Simulation summary

Task: estimate the r2SCAN+rVV10 result for the (10-11) surface of V5GaC2 (P63/mmc).
Answer: surface energy 2.75 J/m²

Task: estimate the r²SCAN result for the (211) facet of half-Heusler MnAuSn.
Answer: surface energy 1.06 J/m²

Task: estimate the r²SCAN result for the (121) facet of orthorhombic Ga1 Ge1 Li1 O4 (Imma, orthorhombic).
Answer: surface energy 1.31 J/m²

Task: estimate the r²SCAN result for the (221) facet of cubic Ni3Si (trinickel silicide) (Pm-3n, cubic) (treated as non-magnetic).
Answer: surface energy 1.63 J/m²